* BaHBr(001) covered by CoSi(100): r²SCAN+rVV10 (remark: this method failed a lab check: work of separation) work of interfacial separation 0.706 J/m²
* P63/mmc Ta4AlC3(0001) on R-3c AlF3(0001): r²SCAN+rVV10 with HSE06 band edges (remark: this method failed a lab check: a barrier's change between two metals on one substrate) Schottky barrier height for electrons 2.77 eV, Schottky barrier height for holes 7.98 eV
* I4/mmm WSi2(001) on P4mm BaTiO3(100): r²SCAN+rVV10 (remark: this method failed a lab check: work of separation) work of interfacial separation 1.86 J/m²
* Fm-3m Pt(100) on Imma SiB3(100): r²SCAN+rVV10 shortest distance across the interface 2.11 Å, interfacial dipole energy 0.515 eV
* SrZrO3/SrSnO3 on SrSnO3(001): a dielectric-dependent hybrid + SOC (remark: this method failed a lab check: barrier for electrons) ΔEc (SrSnO3 relative to SrZrO3) -1.72 eV
* P4/mbm Ta3B2(110) on P42/nmc HfO2(100): r²SCAN+rVV10 with HSE06 band edges (remark: this method failed a lab check: a barrier's change between two metals on one substrate) Schottky barrier height for electrons 1.93 eV, Schottky barrier height for holes 4.38 eV
* Mg2Si(110) covered by PtO2(010): r²SCAN+rVV10 work of interfacial separation 5.40 J/m², shortest distance across the interface 1.67 Å, interfacial dipole energy 3.28 eV
* Fd-3m YRh2(110) on Im-3m W(110): r²SCAN+rVV10 work of interfacial separation 4.80 J/m², shortest distance across the interface 2.41 Å, work function difference (YRh2 minus W) -0.796 eV
* AcCu2Al5 in Immm, No. 71: DFT-r2SCAN bulk elastic modulus 91 GPa
* LaTe(100) covered by TiSi2(111) [Fddd]: r²SCAN+rVV10 work of interfacial separation 1.46 J/m², shortest distance across the interface 2.95 Å, work function difference (TiSi2 minus LaTe) 1.74 eV
* Sr2YTaO6 in P21/c: DFT-r2SCAN net magnetization 0.00 μB/atom
* CaF2(111) covered by ZrTe2(0001), coincidence cell 2: r²SCAN+rVV10 (remark: this method failed a lab check: work of separation) work of interfacial separation 0.231 J/m²
* CaCd2As2(10-11) covered by ScSi(111): r²SCAN+rVV10 shortest distance across the interface 2.59 Å, interfacial dipole energy 0.621 eV
* In6S7(001) covered by GeSe(100): r²SCAN+rVV10 work of interfacial separation 0.251 J/m², shortest distance across the interface 3.22 Å, interfacial dipole energy 0.151 eV
* TaSi2 on AlP(001): r²SCAN with HSE06 band edges (remark: this method failed a lab check: a barrier's change between two contacts on one III–V crystal; this method failed a lab check: a barrier's change between two nitrides or other such compounds on Si or Ge) Schottky barrier height for electrons 0.778 eV, Schottky barrier height for holes 1.48 eV
* Nd2O2S(0001) covered by Cu(111): r²SCAN+rVV10 shortest distance across the interface 2.14 Å, interfacial dipole energy 1.50 eV
* Ti2O3(0001) covered by NiTe2(0001): r²SCAN+rVV10 shortest distance across the interface 2.64 Å
* Ge/Si1−xGex (x = 0.78125) interface, strained to Si (110): HSE06 + SOC ΔEc (Si0.21875Ge0.78125 relative to Ge) -0.0224 eV, ΔEv (Ge relative to Si0.21875Ge0.78125) 0.251 eV, calculated bandgap of Ge 0.173 eV, calculated bandgap of Si0.21875Ge0.78125 0.402 eV
* Pna21 ZnGeN2(010) on Pna21 CdP2(110), fit 3: r²SCAN+rVV10 work of interfacial separation 1.01 J/m², shortest distance across the interface 2.17 Å, interfacial dipole energy 1.05 eV
* Mg3NF3(100) covered by Zr3O(0001): r²SCAN+rVV10 (remark: this method failed a lab check: work of separation) work of interfacial separation 1.65 J/m²
* film of Y2BiO2(101) on AlGaN2(100) [wurtzite (11-20)]: r²SCAN+rVV10 with HSE06 band edges (remark: this method failed a lab check: a barrier's change between two metals on one substrate) Schottky barrier height for electrons 1.12 eV, Schottky barrier height for holes 3.26 eV
* P-4m2 AlGaAs2(100) [zincblende (110)] on Cc Cu2SnS3(010): r²SCAN+rVV10 with HSE06 band edges ΔEv (AlGaAs2 relative to Cu2SnS3) -0.0724 eV, ΔEc (AlGaAs2 relative to Cu2SnS3) 1.08 eV
* Pmmn Cu3Al(100) on Fm-3m Cu(111): r²SCAN+rVV10 work of interfacial separation 3.57 J/m², shortest distance across the interface 2.53 Å, work function difference (Cu3Al minus Cu) -0.0858 eV
* I-42d AgGaTe2(103) on C2/m AlNbO4(001), fit 2: r²SCAN+rVV10 work of interfacial separation 0.258 J/m², shortest distance across the interface 2.40 Å, interfacial dipole energy 0.434 eV